DFT results

Al2GaB2P5 (Cm) (uniaxial [010] strain of +4.5%, laterally clamped) was studied in PET-OMAD-S (machine-learned potential), where its ΔE vs. the undeformed cell equals 17.28 meV/atom and its σ (uniaxial, tension positive) equals 7.263 GPa.

Within DFT-PBEsol, Sc2InGaN4 (R3m) (+1.6% uniaxial deformation along [0001]) is found to have a ΔE vs. the undeformed cell of 3.093 meV/atom and a σ (uniaxial, tension positive) of 5.930 GPa.

Within PET-MAD-S 1.6 (machine-learned potential), SrTe (P63/mmc) (uniaxial [11-20] strain of +2.4%, laterally clamped) is found to have a ΔE vs. the undeformed cell of 3.917 meV/atom and a σ (uniaxial, tension positive) of 1.355 GPa.

Within DFT (r2SCAN), SnGeSi4 (I-4m2) (shear strain of +3.6% between the [110] and [001] directions) is found to have a ΔE vs. the undeformed cell of 6.157 meV/atom and a shear stress τ of 2.419 GPa.

Ga2BP3 (P3m1) (+2.4% uniaxial deformation along [0001]) was studied in DFT (r2SCAN), where its ΔE vs. the undeformed cell equals 7.080 meV/atom and its σ (uniaxial, tension positive) equals 5.387 GPa.

Within r2SCAN-L, InGaN2 (P3m1) (-3% uniaxial strain along [0001], other dimensions held) is found to have a ΔE vs. the undeformed cell of 11.66 meV/atom and a σ (uniaxial, tension positive) of -9.402 GPa.

Sc2Se3 (Immm) (+1% uniaxial deformation along [010]) was studied in DFT (LDA), where its ΔE vs. the undeformed cell equals 1.154 meV/atom and its σ (uniaxial, tension positive) equals 1.587 GPa.

In2GaAsPSb (Cm) (shear strain of +2.25% between the [100] and [010] directions) was studied in SOGGA, where its ΔE vs. the undeformed cell equals 0.959 meV/atom and its shear stress τ equals 0.508 GPa.

pyrochlore Lu2Ti2O7 (Fd-3m) (+1% uniaxial strain along [001]) was studied in DFT-PBEsol, where its ΔE vs. the undeformed cell equals 1.050 meV/atom and its σ (uniaxial, tension positive) equals 3.000 GPa.

Within r2SCAN+D3(BJ), Ca2PF (Pmmn) (+3% equibiaxial strain in (001), other strain components zero) is found to have a ΔE vs. the undeformed cell of 16.58 meV/atom and a mean in-plane stress σ_∥ (positive = tensile) of 3.967 GPa.

Ca2Ge (Fm-3m) (+1.5% biaxial strain in the (001) plane) was studied in DFT-PBEsol, where its ΔE vs. the undeformed cell equals 3.796 meV/atom and its mean in-plane stress σ_∥ (positive = tensile) equals 1.336 GPa.

TiPt2S3Se3 (Cm) (-1.5% biaxial strain in the (001) plane) was studied in r2SCAN+D3(BJ)-ATM, where its ΔE vs. the undeformed cell equals 5.013 meV/atom and its mean in-plane stress σ_∥ (positive = tensile) equals -2.607 GPa.

Mg3ZnO4 (P3m1) ((0001) in-plane biaxial strain of -0.75%) was studied in rigid-ion Morse (force field), where its ΔE vs. the undeformed cell equals 0.849 meV/atom and its mean in-plane stress σ_∥ (positive = tensile) equals -1.532 GPa.

CdInAsS (R3m) (uniaxial [0001] strain of +1.5%, laterally clamped) was studied in DFT-PBEsol, where its ΔE vs. the undeformed cell equals 1.230 meV/atom and its σ (uniaxial, tension positive) equals 1.455 GPa.

Within DFT (r2SCAN), Al3B3As4Sb2 (P3m1) (+1.5% equibiaxial strain in (0001), other strain components zero) is found to have a ΔE vs. the undeformed cell of 5.294 meV/atom and a mean in-plane stress σ_∥ (positive = tensile) of 2.736 GPa.

Within DFT (r2SCAN), ε-In2S3 (-3% equibiaxial strain in (11-20), other strain components zero) is found to have a ΔE vs. the undeformed cell of 24.47 meV/atom and a mean in-plane stress σ_∥ (positive = tensile) of -6.293 GPa.

Within AM05, Ag2SiS3 (Cc) (-1% uniaxial deformation along [010]) is found to have a ΔE vs. the undeformed cell of 0.365 meV/atom and a σ (uniaxial, tension positive) of -0.604 GPa.

wurtzite BAs (uniaxial [0001] strain of -4.5%, laterally clamped) was studied in WC, where its ΔE vs. the undeformed cell equals 35.73 meV/atom and its σ (uniaxial, tension positive) equals -19.41 GPa.

H4SnP2F2 (C2/m) (-3% equibiaxial strain in (001), other strain components zero) was studied in rVV10, where its ΔE vs. the undeformed cell equals 7.139 meV/atom and its mean in-plane stress σ_∥ (positive = tensile) equals -2.865 GPa.

Hf2AlSi2 (Immm) (-0.8% biaxial strain in the (010) plane) was studied in PET-MAD-S 1.6 (machine-learned potential), where its ΔE vs. the undeformed cell equals 1.711 meV/atom and its mean in-plane stress σ_∥ (positive = tensile) equals -2.105 GPa.

wurtzite GaP (P63mc) (+0.75% biaxial strain in the (10-10) plane) was studied in DFT (r2SCAN), where its ΔE vs. the undeformed cell equals 1.383 meV/atom and its mean in-plane stress σ_∥ (positive = tensile) equals 1.444 GPa.

Ti3Zn2Ga (P4/mmm) ((001) in-plane biaxial strain of -0.75%) was studied in PET-OMat-S (machine-learned potential), where its ΔE vs. the undeformed cell equals 0.541 meV/atom and its mean in-plane stress σ_∥ (positive = tensile) equals -0.759 GPa.

Within r2SCAN+D3(BJ), ZrSSe (P21/m) (-0.75% biaxial strain in the (100) plane) is found to have a ΔE vs. the undeformed cell of 1.303 meV/atom and a mean in-plane stress σ_∥ (positive = tensile) of -1.159 GPa.

SnSi3Ge6 (Cm) (shear strain of +1.12% between the [010] and [100] directions) was studied in DFT (r2SCAN), where its ΔE vs. the undeformed cell equals 0.387 meV/atom and its shear stress τ equals 0.482 GPa.